Calculated properties

MACE-MPA-0 (machine-learned potential) run on ScRhPtIn in I-4m2 finished: lowest optical phonon at the zone centre (negative if imaginary) = 99.38 cm⁻¹
EAM (force field) run on NiCu2Al in R3m (remark: doubtful: it relaxed to a cell whose proportions differ from the given one's by over 8%) finished: lowest optical phonon at the zone centre (negative if imaginary) = 61.10 cm⁻¹
DFT (PBEsol) run on TiTaIr2 in P4/mmm finished: lowest optical phonon at the zone centre (negative if imaginary) = 90.32 cm⁻¹
DFT (PBEsol) run on LaAg2SnGe in I4mm finished: lowest optical phonon at the zone centre (negative if imaginary) = 41.24 cm⁻¹
rVV10 run on Bi2Sb2Se3Te3 in P2/m finished: lowest optical phonon at the zone centre (negative if imaginary) = 16.87 cm⁻¹
DFT (PBEsol) run on Ta6V7 in R-3m finished: lowest optical phonon at the zone centre (negative if imaginary) = 72.01 cm⁻¹
PET-OMat-S (machine-learned potential) run on NbAu4 in I4/mmm finished: lowest optical phonon at the zone centre (negative if imaginary) = 43.05 cm⁻¹
PET-MAD-S 1.6 (machine-learned potential) run on Cs2SnCl4Br2 in I4/mmm finished: lowest optical phonon at the zone centre (negative if imaginary) = 37.26 cm⁻¹
MACE-MPA-0 (machine-learned potential) run on Ru2Co2NiAl5 in Amm2 finished: lowest optical phonon at the zone centre (negative if imaginary) = 104.3 cm⁻¹
DFT (PBEsol) run on La3Rh2AgIn3 in P-62m finished: lowest optical phonon at the zone centre (negative if imaginary) = 59.27 cm⁻¹
PET-OMat-S (machine-learned potential) run on Nb8Ni in I4/mmm finished: lowest optical phonon at the zone centre (negative if imaginary) = 110.3 cm⁻¹
DFT (PBEsol) run on MgYGe in I4/mmm finished: lowest optical phonon at the zone centre (negative if imaginary) = 94.94 cm⁻¹
MACE-MPA-0 (machine-learned potential) run on AgCd2GaSe4 in I-42m finished: lowest optical phonon at the zone centre (negative if imaginary) = 33.27 cm⁻¹
r2SCAN meta-GGA run on CoNi2Cu in P4/mmm finished: lowest optical phonon at the zone centre (negative if imaginary) = 150.0 cm⁻¹
rVV10 run on NiCO5 in P1 finished: lowest optical phonon at the zone centre (negative if imaginary) = 87.08 cm⁻¹
DFT (PBEsol) run on Sc8Hf2Zr in P-1 (remark: doubtful: it relaxed to a cell whose proportions differ from the given one's by over 8%) finished: lowest optical phonon at the zone centre (negative if imaginary) = 81.11 cm⁻¹
DFT (PBEsol) run on Pd3Al in I4/mcm finished: lowest optical phonon at the zone centre (negative if imaginary) = 70.01 cm⁻¹
DFT (PBEsol) run on Pd6Ga8Al in R-3 finished: lowest optical phonon at the zone centre (negative if imaginary) = 72.22 cm⁻¹
PET-OMat-S (machine-learned potential) run on Ba3Ga2Ge2 in Immm finished: lowest optical phonon at the zone centre (negative if imaginary) = 48.26 cm⁻¹
MACE-MPA-0 (machine-learned potential) run on Ca2Au3Al4Si2 in Cmmm finished: lowest optical phonon at the zone centre (negative if imaginary) = 53.14 cm⁻¹
DFT (PBEsol) run on MgLaNi2Ga2 in P-3m1 finished: lowest optical phonon at the zone centre (negative if imaginary) = 82.85 cm⁻¹
DFT (PBEsol) run on Mg4Ag3Ge in R-3m finished: lowest optical phonon at the zone centre (negative if imaginary) = 60.95 cm⁻¹
PET-OMat-S (machine-learned potential) run on MnFe2Al3 in P4/mmm finished: lowest optical phonon at the zone centre (negative if imaginary) = 165.2 cm⁻¹
DFT (PBEsol) run on CaNi2In2 in C2/m finished: lowest optical phonon at the zone centre (negative if imaginary) = 111.8 cm⁻¹